First-principles data

## AgAuCdGeTe4 (I-4)
r2SCAN results
lattice parameter a: 6.403 Å
c-axis lattice parameter: 12.48 Å
density: 6.492 g/cc
average nearest-neighbor distance: 2.695 Å

## Sr3PtO4 (I4/mmm)
HSE06 results
minimum optical phonon frequency ω_min at the Γ point (imaginary modes negative): -60.70 cm-1

## Cu3Sn (P6_3/mmc), biaxially strained by -2% in the (0001) plane
LDA results
remark: doubtful
near-Fermi-level density of states (DOS, window half-width ≈ 0.2 eV): 0.284 states/eV per atom
ΔE vs. the undeformed cell: 6.558 meV atom⁻¹

## Y5SbBi4 (Immm)
rev-vdW-DF2 results
near-Fermi-level density of states (DOS, window half-width ≈ 0.2 eV): 0.153 states/eV per atom

## ordered Sn0.1Si0.9 (I-4)
PBEsol results
volume per atom: 21.2 Å^3/atom

## BeScAlSe4 (I-4), on the lattice of BeGaAlSe4
r2SCAN results
average nearest-neighbor distance: 2.290 Å
average Sc-site bond length (4 nearest neighbors): 2.529 Å

## Nb5Ta (C2/m)
HSE06 results
remark: without LO-TO splitting
ω_max(Γ): 189 cm-1

## Ti5Ir4Al (P4/mmm)
r2SCAN+SOC results
formation energy from the elements: -0.78 eV per atom

## ilmenite-type zinc metastannate
GAM results
volume per atom: 12.2 Å^3/atom

## ScAgSnS3 (Cmc2_1)
PBEsol results
harmonic mean of the directional hole effective masses: 0.751 mₑ
G_Hill: 21.96 GPa
polycrystalline Young's modulus (Hill): 56.00 GPa
highest Γ-point phonon frequency of the simulation cell: 350.3 cm-1
Poisson's ratio (Hill): 0.275
vL (polycrystal): 3.862 km s⁻¹

## MoSnS3Se (C2/m)
PBEsol results
calculated VBM–CBM gap: 0.00 eV

## CaSe3 (Cmcm)
r2SCAN results
formation energy from the elements: -0.96 eV per atom

## Ta2Mo3 (R-3m)
PBEsol results
volume per atom: 16.1 Å^3/atom

## CsNa2YCl6 (R3)
HSE06 results
calculated VBM–CBM gap: 6.62 eV

## Zr2In (I4/mmm)
SG4 results
near-Fermi-level density of states (DOS, window half-width ≈ 0.2 eV): 0.975 states/eV per atom
average vF: 3.458 10⁵ m/s

## InGeTe2 (R-3m)
r2SCAN results
near-Fermi-level density of states (DOS, window half-width ≈ 0.2 eV): 0.387 states/eV per atom
average vF: 7.644 10⁵ m/s
orientationally averaged unscreened plasma frequency: 5.052 eV
bare in-plane plasma frequency ωp,ab: 4.973 eV
Drude ħω_p (c-axis component): 5.207 eV
direction-averaged ρλ: 16.77 10⁻¹⁶ Ω m²